{"formula": "Hg3ZnSTe3", "sg": "R3m, no. 160", "xc": "MACE-MPA-0 (machine-learned potential)", "single-crystal elastic constant C44 [GPa]": 13.26, "Poisson's ratio (Hill)": 0.326, "speed of sound (longitudinal, polycrystalline) [km/s]": 2.936, "aggregate shear-wave velocity V_S [km/s]": 1.492, "Debye temperature from elastic constants [K]": 155.6}
{"formula": "NaLiH4O2BrI", "sg": "Pm, no. 6", "xc": "r²SCAN+D3(BJ)-ATM", "remark": "doubtful: the cell and its end members may not have kept one structure", "mixing energy relative to Li2H4O2BrI and Na2H4O2BrI in the Pmm2 structure [meV per atom]": -0.868}